Calculated properties

Calculations on Nb2IrCo3 (R-3m) with r²SCAN yield an a-axis length of 4.758 angstrom, a cell length c of 12.21 angstrom, a density ρ of 11.54 g/cm³, an average nearest-neighbor distance of 2.527 angstrom and an Ir–neighbour distance averaged over the 6 closest atoms of 2.455 angstrom. Calculations on Pt substituting for Fe in Fe2Co3Ni3 (P-1) (1 in 8) with GGA-PBEsol yield an a-axis length of 2.467 angstrom, a lattice constant b of 4.308 angstrom, a cell length c of 8.208 angstrom, an avg. dopant–NN distance (12 neighbors) of 2.523 angstrom and a lattice volume change on a per-atom basis of 1.573 %.